DFT results

Formula	System	Functional	Remark	Energy of the final state relative to the neutral site alone and H2S in the gas [eV]
an O vacancy near the interface of amorphous SiO2 on amorphous InGaZnO4 (model 2)	1.8 Å into the amorphous SiO2 from interface 1, total charge 0, reaction: among the atoms of Si-Si + H2S, a step that breaks In-O, In-O, In-O, Zn-O, O-H and Si-S and forms In-O, In-O, In-O, In-S, Zn-S, Zn-O and Si-H	HSE	one path at one site in one model; may include a change elsewhere in the stack; only one step of a longer route, starting from an intermediate; not checked against measurements	-3.01